At the LAK on r²SCAN geometries level, a Ga atom (bonded to 4 O; 3.00 Å from the defect) at interstitial H (charge -1; as a hydroxyl; nearest metals Zn at 2.6 Å, Zn at 2.7 Å, Zn at 2.9 Å, Ga at 3.0 Å and In at 3.2 Å) in amorphous In-Ga-Zn oxide (In:Ga:Zn = 1:3:6) (remark: such values missed their lab check; a learned potential made the glass; it may ionize in a larger cell; metals trap two of the electrons, and in HSE06 such forms are almost never as stable as charge +1) shows a ⁷¹Ga quadrupole coupling constant (C_Q) of 18.1 MHz.
At the r²SCAN level, a Ga atom (bonded to 4 O; 3.92 Å from the defect) at an O vacancy with one H 2.5 Å away (charge +1; as H on metal; the missing O was bonded to 3 Ga; the metals nearest to the vacant site are Ga at 1.8 Å, Ga at 2.2 Å, Ga at 2.3 Å, Zn at 2.8 Å and Ga at 3.1 Å) in amorphous mixed oxide of indium, gallium and zinc in the atomic proportions 1:4:1 (remark: such values missed their lab check; a learned potential made the glass) shows a ⁷¹Ga quadrupole coupling constant (C_Q) of -14.6 MHz and a η (EFG) of 0.78.
According to r²SCAN, a Ga atom (bonded to 4 O; 2.91 Å from the defect) at interstitial H (charge -1; as a hydroxyl; nearest metals Ga at 2.3 Å, Zn at 2.5 Å, Ga at 2.7 Å, Zn at 2.8 Å and Ga at 2.9 Å) in gallium zinc oxide (amorphous, 2 Ga per 1 Zn) (remark: such values missed their lab check; a learned potential made the glass; metals trap two of the electrons) has a ⁷¹Ga quadrupole coupling constant (C_Q) of -10.3 MHz and a η (EFG) of 0.41.
At the HSE06 on r²SCAN geometries level, a Ga atom (bonded to 4 O; 2.93 Å from the defect) at an O vacancy holding one H (charge +1; as H on metal; the missing O was bonded to 2 Ga and 1 Zn; nearest metals Ga at 1.8 Å, Ga at 2.2 Å, Zn at 2.4 Å, Ga at 2.9 Å and Ga at 3.1 Å) in amorphous Ga-Zn oxide (Ga:Zn = 5:1) (remark: such values missed their lab check; a learned potential made the glass) shows a ⁷¹Ga quadrupole coupling constant (C_Q) of 14.8 MHz.
At the LAK on r²SCAN geometries level, a Ga atom (bonded to 4 O at 1.82 to 1.88 Å) in gallium zinc oxide (amorphous, 1 Ga per 2 Zn) (defect-free, quenched sample 3) (remark: such values missed their lab check; a learned potential made the glass; the sign means little, as η is near 1) shows a ⁷¹Ga quadrupole coupling constant (C_Q) of -15.4 MHz.
According to HSE06 on r²SCAN geometries, a Ga atom (bonded to 4 O; 3.22 Å from the defect) at an O vacancy holding one H (charge -1; as H on metal; the missing O was bonded to 1 In and 2 Ga; nearest metals Ga at 1.9 Å, Ga at 1.9 Å, Zn at 3.0 Å, Ga at 3.1 Å and Ga at 3.2 Å) in amorphous In-Ga-Zn oxide (In:Ga:Zn = 1:2:1) (remark: such values missed their lab check; a learned potential made the glass; it may ionize in a larger cell; metals trap two of the electrons, and in HSE06 such forms are almost never as stable as charge +1; includes a lasting rearrangement of the glass) has a ⁷¹Ga quadrupole coupling constant (C_Q) of 16.7 MHz.
According to HSE06 on r²SCAN geometries, a Ga atom (bonded to 4 O; 2.32 Å from the defect) at interstitial H (charge -1; as H on metal; nearest metals In at 1.9 Å, In at 1.9 Å, Ga at 2.3 Å, In at 3.2 Å and Ga at 3.3 Å) in indium gallium oxide (amorphous, 2 In per 1 Ga) (remark: such values missed their lab check; a learned potential made the glass; usually not the lowest form at this charge; the sign means little, as η is near 1) has a ⁷¹Ga quadrupole coupling constant (C_Q) of 13.5 MHz.
According to HSE06 on r²SCAN geometries, a Ga atom (neighbours O at 1.86, 1.89, 1.92 and 2.04 Å; H at 1.82 Å; nearest metal Ga at 3.05 Å; 1.82 Å from the defect) at an O vacancy holding one H (charge -1; as H on metal; the missing O was bonded to 3 Ga; nearest metals Ga at 1.9 Å, Ga at 2.1 Å, Ga at 2.2 Å, Ga at 3.2 Å and Ga at 3.3 Å) in indium gallium oxide (amorphous, 1 In per 5 Ga) (remark: such values missed their lab check; a learned potential made the glass; metals trap two of the electrons, and in HSE06 such forms are almost never as stable as charge +1) has a ⁷¹Ga quadrupole coupling constant (C_Q) of -17.9 MHz and a η (EFG) of 0.71.
According to r²SCAN, a Ga atom (bonded to 4 O; 3.71 Å from the defect) at an O vacancy with one H 3.0 Å away (charge -1; as H on metal; the missing O was bonded to 3 Ga; the metals nearest to the vacant site are Ga at 1.5 Å, Ga at 1.8 Å, Ga at 2.3 Å, Ga at 3.2 Å and Ga at 3.5 Å) in amorphous-phase Ga₂O₃ (remark: such values missed their lab check; a learned potential made the glass; metals trap two of the electrons) has a ⁷¹Ga quadrupole coupling constant (C_Q) of -11.4 MHz and a η (EFG) of 0.54.
According to HSE06 on r²SCAN geometries, a Ga atom (bonded to 5 O; 2.90 Å from the defect) at interstitial H (charge -1; as a hydroxyl; nearest metals Zn at 2.3 Å, In at 2.5 Å, Zn at 2.6 Å, In at 2.8 Å and In at 2.8 Å) in amorphous mixed oxide of indium, gallium and zinc in the atomic proportions 2:1:3 (remark: such values missed their lab check; a learned potential made the glass; it may ionize in a larger cell; metals trap two of the electrons, and in HSE06 such forms are almost never as stable as charge +1) has a ⁷¹Ga quadrupole coupling constant (C_Q) of 17.8 MHz.
According to LAK on r²SCAN geometries, a Ga atom (bonded to 4 O at 1.84 to 1.88 Å) in amorphous In-Ga-Zn oxide (In:Ga:Zn = 2:3:1) (defect-free, quenched sample 8) (remark: such values missed their lab check; a learned potential made the glass) has a ⁷¹Ga quadrupole coupling constant (C_Q) of 11.4 MHz.
At the LAK on r²SCAN geometries level, a Ga atom (bonded to 5 O at 1.82 to 2.19 Å) in amorphous mixed oxide of indium, gallium and zinc in the atomic proportions 5:1:3 (defect-free, quenched sample 6) (remark: such values missed their lab check; a learned potential made the glass) shows a ⁷¹Ga quadrupole coupling constant (C_Q) of 10.8 MHz.
According to HSE06 on r²SCAN geometries, a Ga atom (bonded to 4 O; 3.12 Å from the defect) at an O vacancy (charge +2; the missing O was bonded to 2 Ga and 2 Zn; nearest metals Ga at 1.7 Å, Zn at 2.1 Å, Ga at 2.5 Å, Zn at 2.7 Å and Ga at 3.1 Å) in underdense amorphous InGaZnO₄ of density 4.75 g/cm³ (remark: such values missed their lab check; a learned potential made the glass; includes a lasting rearrangement of the glass; the sign means little, as η is near 1) has a ⁷¹Ga quadrupole coupling constant (C_Q) of -9.0 MHz.
At the LAK on r²SCAN geometries level, a Ga atom (with a share of the trapped electrons; neighbours O at 1.86, 1.88 and 2.13 Å; nearest metal Ga at 2.58 Å; 1.56 Å from the defect) at an O vacancy holding one H (charge -1; as H on metal; the missing O was bonded to 1 In and 2 Ga; nearest metals Ga at 1.6 Å, Ga at 1.6 Å, In at 2.3 Å, In at 3.4 Å and Ga at 3.6 Å) in indium gallium oxide (amorphous, 1 In per 1 Ga) (remark: such values missed their lab check; a learned potential made the glass; metals trap two of the electrons, and in HSE06 such forms are almost never as stable as charge +1) shows a ⁷¹Ga quadrupole coupling constant (C_Q) of 36.0 MHz and a η (EFG) of 0.51.
According to LAK on r²SCAN geometries, a Ga atom (bonded to 4 O; 2.79 Å from the defect) at interstitial H (charge +1; as a hydroxyl; nearest metals Ga at 2.4 Å, Zn at 2.7 Å, In at 2.7 Å, Ga at 2.8 Å and In at 3.2 Å) in amorphous mixed oxide of indium, gallium and zinc in the atomic proportions 3:2:1 (remark: such values missed their lab check; a learned potential made the glass) has a ⁷¹Ga quadrupole coupling constant (C_Q) of 8.7 MHz.
According to HSE06 on r²SCAN geometries, a Ga atom (bonded to 4 O; 2.06 Å from the defect) at an O vacancy (charge 0; the missing O was bonded to 3 Ga; nearest metals Ga at 1.5 Å, Ga at 1.9 Å, Ga at 2.1 Å, Zn at 3.2 Å and Zn at 3.6 Å) in gallium zinc oxide (amorphous, 1 Ga per 1 Zn) (remark: such values missed their lab check; a learned potential made the glass; includes a lasting rearrangement of the glass) has a ⁷¹Ga quadrupole coupling constant (C_Q) of -14.7 MHz.
According to r²SCAN, a Ga atom (bonded to 5 O; 3.73 Å from the defect) at an O vacancy (charge 0; the missing O was bonded to 1 In and 2 Ga; nearest metals Ga at 1.6 Å, Ga at 1.8 Å, In at 2.5 Å, Ga at 3.0 Å and Zn at 3.2 Å) in amorphous mixed oxide of indium, gallium and zinc in the atomic proportions 1:3:2 (remark: such values missed their lab check; a learned potential made the glass) has a ⁷¹Ga quadrupole coupling constant (C_Q) of 6.1 MHz and a η (EFG) of 0.11.
At the r²SCAN with semicore states level, a Ga atom (bonded to 5 O at 1.89 to 2.12 Å) in indium gallium oxide (amorphous, 1 In per 2 Ga) (defect-free, quenched sample 5) (remark: such values missed their lab check; a learned potential made the glass) shows a ⁷¹Ga quadrupole coupling constant (C_Q) of -23.7 MHz.
At the LAK on r²SCAN geometries level, a Ga atom (bonded to 4 O at 1.82 to 1.88 Å) in indium gallium oxide (amorphous, 3 In per 1 Ga) (defect-free, quenched sample 6) (remark: such values missed their lab check; a learned potential made the glass) shows a ⁷¹Ga quadrupole coupling constant (C_Q) of 11.8 MHz.